DFT results

Crystal, Space group, System, Functional, Remark, Result, experimental value
gas-phase dissociation InMe2(NMe2)⁺ → InMe(NMe2) + CH3⁺, -, -, ωB97M-V//ωB97X-D3(BJ), not checked against measurements, reaction energy for dissociation at 0 K 5.57 eV, -
gas-phase formation of SiH2Cl2 and Al(CH3)2Cl from SiHCl3 and AlH(CH3)2 via ligand exchange, -, -, PBE0-D3(BJ)//ωB97X-D3(BJ), not checked against measurements, H(TS) − H(separated reactants) at 298 K on the singlet (S = 0) surface -13.5 kJ/mol, -
[WO(HO2)(O2)2(H2O)]- in aqueous media, -, "pentagonal bipyramidal, singlet, ligand bound by 5 O, protonated at O; ligand, in any protonation state: peroxide", B3LYP-D4/C-PCM with 12 explicit outer waters, -, average distance between W and the ligand's coordinating O 1.978 angstrom; mean bond length ⟨W–O_oxo⟩ 1.718 angstrom; average W–OH₂ bond length 2.406 angstrom; number of solute–outer water hydrogen bonds with the solute as donor 3; count of accepted hydrogen bonds from outer-sphere water 7, -
diamond cubic Si, Fd-3m, interstitial N, HSE06 hybrid DFT, a lower state may be missing; this method missed its lab check, (+1/0) thermodynamic transition level above the valence band edge 0.50 eV; (+1/0) thermodynamic transition level below the conduction band edge 0.64 eV; (0/−1) thermodynamic transition level above the valence band edge 0.84 eV; (0/−1) thermodynamic transition level below the conduction band edge 0.30 eV, "Si (Fd-3m): defect level below the conduction band 0.142 eV (for N, donor, ion implanted at 625 C, possibly interstitial N), defect level below the conduction band 0.142 eV (for N, donor, implanted at 625 C, possibly interstitial N)"